Simulation summary

Q: What does DFT-r2SCAN give for As1 Ga2 In1 P2 (space group I-4m2, No. 119)?
A: The theoretical energy band gap is 1.2 eV.

Q: What does DFT-r2SCAN give for LiSnAs (space group P63mc)?
A: The N(E) within ~0.2 eV of E<sub>F</sub> is 0.233 states/eV per atom.

Task: estimate the rVV10 result for S2 Se4 Sn2 Zr1 (space group P3m1, No. 156).
Answer: direction-averaged hole mass m<sub>h</sub> (harmonic mean) 0.864 m0, G<sub>VRH</sub> 18.76 GPa, Young's modulus E in the Hill approximation 47.78 GPa, single-crystal elastic constant C11 104.5 GPa and single-crystal elastic constant C12 28.20 GPa

Task: estimate the SevenNet-l3i5 (machine-learned potential) result for ordered Sn<sub>0.5</sub>Ge<sub>0.5</sub>P (space group I-42d, No. 122) (remark: doubtful: it relaxed to a cell whose proportions differ from the given one's by over 8%; without LO-TO splitting).
Answer: highest optical phonon frequency at Γ 325 cm⁻¹